First-principles data

- rhombohedral Y4MgAgZn2 (space group R-3m): r²SCAN field gradient Vzz (Zn) 0.44 ×10²¹ V/m², field gradient's asymmetry (Zn) 0.00, quadrupole coupling size (Zn) 1.31 MHz, highest NQR line (Zn) 0.394 MHz
- monoclinic LiAcNbN3 (space group C2/c): r²SCAN field gradient Vzz (Li) -0.124 ×10²¹ V/m², field gradient's asymmetry (Li) 0.24, quadrupole coupling size (Li) 0.120 MHz, highest NQR line (Li) 0.061 MHz, field gradient Vzz (Ac) -11.1 ×10²¹ V/m², field gradient's asymmetry (Ac) 0.32
- monoclinic Ba4RhSn (space group C2/c): r²SCAN field gradient Vzz (Rh) -7.66 ×10²¹ V/m², field gradient's asymmetry (Rh) 0.02, field gradient Vzz (Sn) 10.7 ×10²¹ V/m², field gradient's asymmetry (Sn) 0.34
- orthorhombic Ca3Pd2Zn3 (space group Cmcm): r²SCAN field gradient Vzz (Pd) -2.69 ×10²¹ V/m², field gradient's asymmetry (Pd) 0.74, quadrupole coupling size (Pd) 43.0 MHz, highest NQR line (Pd) 11.9 MHz
- tetragonal Mn2Co4Zn2C (space group I4/mmm): r²SCAN field gradient Vzz (C) -1.36 ×10²¹ V/m², field gradient's asymmetry (C) 0.00
- monoclinic Y3RuGa3 (space group C2/m): r²SCAN field gradient Vzz (Ru) -6.44 ×10²¹ V/m², field gradient's asymmetry (Ru) 0.18, quadrupole coupling size (Ru) 71.7 MHz, highest NQR line (Ru) 21.4 MHz
- monoclinic RbTlGeOSe2 (space group C2/m): r²SCAN+rVV10 field gradient Vzz (Rb) 3.58 ×10²¹ V/m², field gradient's asymmetry (Rb) 0.42, quadrupole coupling size (Rb) 11.6 MHz, highest NQR line (Rb) 5.95 MHz, field gradient Vzz (Tl) -13.6 ×10²¹ V/m², field gradient's asymmetry (Tl) 0.63
- tetragonal Mn6RuRh (space group P4/mmm): r²SCAN field gradient Vzz (Ru) 3.62 ×10²¹ V/m², field gradient's asymmetry (Ru) 0.00, quadrupole coupling size (Ru) 40.3 MHz, highest NQR line (Ru) 12.1 MHz, field gradient Vzz (Rh) 0.34 ×10²¹ V/m², field gradient's asymmetry (Rh) 0.00
- tetragonal CeAuN (space group P4/nmm): r²SCAN field gradient Vzz (N) 0.43 ×10²¹ V/m², field gradient's asymmetry (N) 0.00, quadrupole coupling size (N) 0.214 MHz, highest NQR line (N) 0.161 MHz
- YPt8Sb2 (space group C2/m): r²SCAN field gradient Vzz (Y) 10.3 ×10²¹ V/m², field gradient's asymmetry (Y) 0.91, field gradient Vzz (Sb) -5.24 ×10²¹ V/m², field gradient's asymmetry (Sb) 0.13, quadrupole coupling size (Sb) 68.9 MHz, highest NQR line (Sb) 20.6 MHz
- tetragonal Ti5VCo4 (space group P4/mmm): r²SCAN field gradient Vzz (V) 3.30 ×10²¹ V/m², field gradient's asymmetry (V) 0.00, quadrupole coupling size (V) 4.15 MHz, highest NQR line (V) 0.889 MHz
- orthorhombic Y2AlSe (space group Cmcm): r²SCAN field gradient Vzz (Al) -0.96 ×10²¹ V/m², field gradient's asymmetry (Al) 0.63, quadrupole coupling size (Al) 3.40 MHz, highest NQR line (Al) 0.956 MHz, field gradient Vzz (Se) -5.50 ×10²¹ V/m², field gradient's asymmetry (Se) 0.30
- hexagonal Ba2Zn6Sn3 (space group P-62m): r²SCAN field gradient Vzz (Sn) -5.52 ×10²¹ V/m², field gradient's asymmetry (Sn) 0.51
- triclinic C26H14F4I2N6 (space group P-1): r²SCAN+rVV10 field gradient Vzz (I) 130 ×10²¹ V/m², field gradient's asymmetry (I) 0.10, quadrupole coupling size (I) 2165 MHz, highest NQR line (I) 648 MHz
- orthorhombic NiCu5Al2 (space group Pbam): r²SCAN field gradient Vzz (Ni) -2.85 ×10²¹ V/m², field gradient's asymmetry (Ni) 0.13, quadrupole coupling size (Ni) 11.2 MHz, highest NQR line (Ni) 5.61 MHz, field gradient Vzz (Al) 0.43 ×10²¹ V/m², field gradient's asymmetry (Al) 0.13
- Ba3Zn2Sn3 (space group Cmcm): r²SCAN field gradient Vzz (Zn) 7.27 ×10²¹ V/m², field gradient's asymmetry (Zn) 0.03, quadrupole coupling size (Zn) 21.4 MHz, highest NQR line (Zn) 6.43 MHz